DFT results

TaMoRu3Pt3 (P-6m2) / GGA-PBEsol / density of states N(E) averaged over approximately EF ± 0.2 eV: 0.575 states/eV per atom / shear modulus (VRH average): 157.0 GPa / Young's modulus E in the Hill approximation: 403.6 GPa / elastic stiffness coefficient c11: 511.2 GPa / elastic stiffness coefficient c12: 220.7 GPa / elastic stiffness coefficient c13: 189.5 GPa
Nb2CuC (R-3m), using the Nb2AuC cell parameters / HSE / density of states N(E) averaged over approximately EF ± 0.2 eV: 0.463 states/eV per atom / average vF: 5.062 10⁵ m/s
ZrRuCoGa (F-43m) / LDA / density of states N(E) averaged over approximately EF ± 0.2 eV: 0.156 states/eV per atom / average vF: 3.533 10⁵ m/s
Sc3S (Cmcm) / r²SCAN / density of states N(E) averaged over approximately EF ± 0.2 eV: 0.879 states/eV per atom / shear modulus (VRH average): 46.28 GPa / Young's modulus E in the Hill approximation: 115.2 GPa / ν (Hill average): 0.244 / vL (polycrystal): 6.295 km s⁻¹ / polycrystalline transverse sound velocity: 3.663 km s⁻¹
SiSTe (R-3m) / HSE06+D3(BJ) / density of states N(E) averaged over approximately EF ± 0.2 eV: 0.252 states/eV per atom / shear modulus (VRH average): 14.22 GPa / Young's modulus E in the Hill approximation: 38.59 GPa / elastic stiffness coefficient c11: 104.4 GPa / elastic stiffness coefficient c12: 87.41 GPa / elastic stiffness coefficient c13: 12.86 GPa
TiIrPtAu (Pmmm) / HSE / density of states N(E) averaged over approximately EF ± 0.2 eV: 0.163 states/eV per atom / average vF: 5.119 10⁵ m/s
YRu2GeSi (I4mm), biaxial ε∥ = +3%, (001) plane / optB86b-vdW (remark: doubtful: the average over energy may be far from the value at the Fermi level itself, and can even change the other way) / density of states N(E) averaged over approximately EF ± 0.2 eV: 0.476 states/eV per atom
CuCo2Al3 (P4/mmm), using the AgCo2Al3 cell parameters / MS-B86bl / density of states N(E) averaged over approximately EF ± 0.2 eV: 0.411 states/eV per atom
NaMgAs (P-6m2) / PBEsol+D3(BJ) / density of states N(E) averaged over approximately EF ± 0.2 eV: 0.061 states/eV per atom
LuNi4Sn (F-43m) / optB88-vdW / density of states N(E) averaged over approximately EF ± 0.2 eV: 0.869 states/eV per atom
CaNiGeSi2 (I4mm) / mBEEF / density of states N(E) averaged over approximately EF ± 0.2 eV: 0.281 states/eV per atom
Hf2Ti2CN2 (Imm2) / HSE / density of states N(E) averaged over approximately EF ± 0.2 eV: 0.410 states/eV per atom
Ba2LuWO6 (C2/m) / AM05 / density of states N(E) averaged over approximately EF ± 0.2 eV: 0.285 states/eV per atom
Ag4SnBi (F-43m) / rev-vdW-DF2 / density of states N(E) averaged over approximately EF ± 0.2 eV: 0.380 states/eV per atom
Co4Al3Si (P4/mmm) / LDA / density of states N(E) averaged over approximately EF ± 0.2 eV: 0.717 states/eV per atom / DOS spin polarization near EF: 2.59 % / largest on-site spin moment: 0.137 μ_B
TaV2Mo5 (I4/mmm) / r²SCAN / density of states N(E) averaged over approximately EF ± 0.2 eV: 0.528 states/eV per atom